DFT results

Crystal, Symmetry, Case, Theory, Result
Nb2 O6 Ta1, P4_2/mnm, -, r2SCAN, Im ε_inter at ħω = 0.5 eV 29; Im ε_inter at ħω = 0.75 eV 7.6; Im ε_inter at ħω = 1 eV 1.9; Im ε_inter at ħω = 1.25 eV 2.4; Im ε_inter at ħω = 1.5 eV 3.7; Im ε_inter at ħω = 2 eV 8.6
Ir1 Ni1 Ru4, Amm2, -, r2SCAN, unscreened Drude ħω_p 5.46 eV; minimum unscreened ħω_p over polarizations 3.73 eV; lowest plasmon energy 10.78 eV; −ε′/ε″ (633 nm) 0.15; opaque-surface solar absorptance α_sol 26 %; daylight transmittance of a 10 nm film 7 %
Ti3Ta3Si4, Amm2, -, r2SCAN, NN Si–Si separation 2.37 Å; d_NN(Ti–Si) 2.55 Å; d_NN(Ta–Si) 2.59 Å
Ca2TeAt2, P-3m1, -, r²SCAN+rVV10, average volume per atom 38.6 Å^3/atom
Bi2 Nb1 Rh2 Sc1, Pmn2_1, -, r2SCAN, average net Bader charge per Sc atom 1.57 e; average net Bader charge per Nb atom 1.29 e; average net Bader charge per Rh atom -1.20 e; average net Bader charge per Bi atom -0.22 e
Fe1 Ir1 Ru2, Pnma, -, r2SCAN, d_NN(Fe–Ru) 2.61 Å; d_NN(Ru–Ir) 2.65 Å
Au1 Mg1 Pd2, P4/mmm, -, r2SCAN, Pd 4d orbital occupancy per atom 9.5; centroid of the occupied Pd 4d PDOS (E_F = 0) -2.33 eV; Au 5d orbital occupancy per atom 9.8; centroid of the occupied Au 5d PDOS (E_F = 0) -4.32 eV
Ag2 In1 S4 Sn1, Pmn2_1, Mössbauer signal from 119Sn nuclei, r²SCAN+rVV10, isomer shift at Sn nuclei (CaSnO3 or SnO2 standard) 2.44 mm/s; tin quadrupole splitting Δ -0.19 mm/s; principal EFG component V_zz at the Sn site 2.27 ×10²¹ V/m²; η_Q(Sn) 0.09
Al3 Co1 Mn2, P4/mmm, -, r2SCAN, largest sphere-integrated spin magnetic moment 3.11 μ_B
Au6 Pd5 Sn1, Immm, -, HSE06, calculated E_gap 0.00 eV
B2 K3 O6 Sc1, P-3m1, -, r2SCAN, electron band mass 0.67 m_e
Pt1 S4 Se2 Ta2, C2/m, -, r²SCAN+rVV10, unscreened Drude ħω_p 2.30 eV; minimum unscreened ħω_p over polarizations 0.24 eV; lowest plasmon energy 21.58 eV; opaque-surface solar absorptance α_sol 66 %; daylight transmittance of a 10 nm film 50 %; bandwidth of hyperbolic dispersion 0.46 eV
CuMnAsS4, Imma, -, r2SCAN, average Bader volume per Cu atom 13.7 Å³; average Bader volume per Mn atom 9.7 Å³; average Bader volume per As atom 14.2 Å³; average Bader volume per S atom 22.3 Å³
Ca1 Cu2 Si1, R3m, -, r2SCAN, reflectivity at 450 nm 37 %; reflectivity at 550 nm 53 %; reflectivity at 633 nm 58 %; reflectivity at 650 nm 59 %
TiIr2Pd, P4/mmm, -, r2SCAN, ΔH_f -0.66 eV atom⁻¹
CmCr2B6, Immm, -, r2SCAN, B 2p orbital occupancy per atom 2.4; centroid of the occupied B 2p PDOS (E_F = 0) -5.13 eV
B1 Mg2 Pt2 Rh4, I4/mmm, -, r2SCAN, d_NN(Rh–B) 2.05 Å; d_NN(Pt–B) 2.07 Å; d_NN(Mg–Pt) 2.81 Å
Cr1 Cu1 O8 P2, P2_1/m, -, r²SCAN+U, ΔH_f -2.05 eV atom⁻¹
Ca1 Cu2 In1, Pmma, -, r2SCAN, NN Cu–Cu separation 2.51 Å; d_NN(Cu–In) 2.72 Å; d_NN(Ca–Cu) 2.87 Å
TaNbGaB, P-3m1, -, r2SCAN, average Bader volume per Ta atom 14.3 Å³; average Bader volume per Nb atom 14.2 Å³; average Bader volume per Ga atom 19.6 Å³; average Bader volume per B atom 11.9 Å³
Cl6 K2 Mg1 Mn1, R-3m, -, r²SCAN+U+rVV10 shifted to the HSE06 gap, threshold energy for direct absorption of 1 per micrometer 6.04 eV; calculated absorption onset relative to the band gap 0.74 eV; threshold energy for direct absorption of 10 per micrometer 6.62 eV; optical absorption coefficient for vertical transitions at a wavelength of 589 nm 0.00 per μm; η_max of an ideal 0.5 μm thick solar cell (direct transitions only) 0.0 %
F3 O2 V2, Cc, -, HSE06, highest V on-site moment magnitude within atom-centered spheres 1.43 μ_B; highest O on-site moment magnitude within atom-centered spheres 0.11 μ_B
Cu3 Sn6 Y2, I4mm, -, r2SCAN, d_NN(Cu–Sn) 2.47 Å; NN Sn–Sn separation 2.90 Å; d_NN(Y–Cu) 3.15 Å
CuGe2SiAs4, Fmm2, -, r2SCAN, average net Bader charge per Cu atom 0.23 e; average net Bader charge per Ge atom 0.44 e; average net Bader charge per Si atom 1.13 e; average net Bader charge per As atom -0.56 e